Calculated properties

Crystal; Case; Theory; Remark; Result
the gas-phase reaction SiCl3(dmp) → SiCl3 + dmp; dmp: 3-dimethylaminopropyl; r2SCAN-D4//PBE0-D3(BJ); not checked against measurements; bond dissociation enthalpy at 298 K 349.2 kJ/mol
gas-phase reaction Hf(MeCp)(NH2)3 → Hf(MeCp)(NH2)2 + NH2; -; CCSD(T)//PBE0-D3(BJ); not checked against measurements; bond dissociation enthalpy at 298 K 425.7 kJ/mol
the gas-phase reaction AsH2(NEtMe) → AsH2 + NEtMe; -; ωB97M-V//PBE0-D3(BJ) in PySCF; not checked against measurements; bond dissociation enthalpy at 298 K 224.2 kJ/mol
gas-phase reaction CoCl2(SMe2) → CoCl2 + Me2S; -; ωB97M(2)//PBE0-D3(BJ); this method missed its lab check; bond dissociation enthalpy at 298 K 92.1 kJ/mol
gas-phase reaction SnCpCl3 → SnCl3 + Cp; -; PBE0-D3(BJ); not checked against measurements; "bond dissociation enthalpy at 298 K 210.4 kJ/mol; reaction entropy at 298 K and 1 bar 190 J/(mol K)"
gas-phase reaction SnI → Sn + I; -; ωB97M-V//PBE0-D3(BJ) in PySCF; spin-orbit coupling is treated only roughly; bond dissociation enthalpy at 298 K 239.0 kJ/mol
the gas-phase reaction Ni(C2Me2)(CO)3 → Ni(CO)3 + butyne; C2Me2: 2-butyne, butyne: 2-butyne; CCSD(T)//PBE0-D3(BJ); -; bond dissociation enthalpy at 298 K 75.8 kJ/mol
gas-phase reaction LaCl2(NiPr2) → LaCl2 + NiPr2; -; ωB97M-V//PBE0-D3(BJ); not checked against measurements; "bond dissociation enthalpy at 298 K 380.9 kJ/mol; Gibbs energy of reaction at 298 K and 1 bar 326 kJ/mol; Gibbs energy of reaction at 500 K and 1 bar 286 kJ/mol; Gibbs energy of reaction at 700 K and 1 bar 247 kJ/mol"